Calculated properties

[r2SCAN+U+rVV10] ReCuO₄ (space group No. 60): volume = 11.6 A^3/atom